Computed values

Compound & Space group & Case & Theory & c [Å] & ρ [g/cm³] & Mean nearest-neighbour (NN) spacing [Å] & Shortest N–neighbor distance in the first coordination shell [Å] & Maximum first-shell bond length around nitrogen [Å] & ε$_{⊥}$ (normal to the (10-10) plane) [%] & measured \\
\hline
wurtzite InN & P63mc & +2% biaxial strain in the (10-10) plane & DFT-PBEsol & 5.830 & 6.752 & 2.167 & 2.167 & 2.187 & -1.762 & unstrained InN (wurtzite, P63mc): a = 3.54, c = 5.71 Å, density = 6.88 g/cm³ (300 K) \\